DFT results

Crystal & Symmetry & Case & Method & Remark & Result & measured \\
\hline
In$_6$S$_7$ & P2$_1$/m, #11 & - & MACE-MPA-0 (machine-learned potential) & - & ΔH$_f$ -0.52 eV atom⁻¹ & - \\
VReS2Te2 & P-6m2 & - & LDA (VWN) & - & calculated band gap 0.00 eV & - \\
NiCuIn & P3m1, #156 & under 15 GPa pressure & r²SCAN & - & DOS near E$_F$ (about ±0.4 eV) 0.439 states/eV per atom & - \\
CdI2-type HfS$_2$ & - & +2.25% shear, axes [1$\bar{1}$00] and [11$\bar{2}$0] & PET-OMAD-S+D3(BJ) (machine-learned potential) & - & minimum optical phonon frequency ω$_{min}$ at the Γ point (imaginary modes negative) 152.8 cm^-1 & - \\
tetragonal AgNbO$_3$ & - & - & HSE06@PBE & - & calculated band gap 3.00 eV & AgNbO3 (perovskite): band gap = 2.8 eV \\
SiCO$_4$ & P2$_1$, #4 & -1.2% isotropic strain within the (001) plane & GGA-PBEsol & - & E$_{strained}$ − E$_{unstrained}$ 1.654 meV/atom; average in-plane normal stress (+ tensile, − compressive) -1.789 GPa & - \\
413 MAX phase Ti$_4$AlN$_3$ & - & - & GGA-PBE & doubtful: it includes the strain energy of another functional's geometry & ΔH$_f$ -1.64 eV atom⁻¹ & - \\
Ge$_2$Sc$_2$Te$_5$ & P$\bar{3}$m1, #164 & -2.4% isotropic strain within the (0001) plane & rVV10 & - & E$_{strained}$ − E$_{unstrained}$ 8.989 meV/atom; average in-plane normal stress (+ tensile, − compressive) -2.080 GPa & - \\
SrGa$_2$ & P6/mmm, #191 & - & GGA-PBE & - & DOS at E$_F$ 0.419 states/eV per atom; Fermi velocity averaged over the Fermi surface 5.863 10⁵ m/s & - \\
LaCuOS & P4/nmm, #129 & +2% isotropic strain within the (001) plane & LDA & - & average high-frequency dielectric constant 7.720; directionally averaged long-wavelength refractive index 2.778 & - \\
AgCuCoO$_2$ & Pnma, #62 & - & PBE+U & - & largest atomic spin magnetic moment 2.560 Bohr magnetons & - \\
HfZrSiGe & Pm, #6 & - & PET-OMAD-S (machine-learned potential) & - & isotropic shear modulus μ (Hill approximation) 72.17 GPa; VRH Young's modulus 183.0 GPa; highest phonon frequency at q = 0 for the cell used in the calculation 383.3 cm^-1; Poisson's ratio (Voigt–Reuss–Hill average) 0.268; v$_L$ (polycrystal) 5.098 km/s; v$_t$ (polycrystal) 2.870 km/s & - \\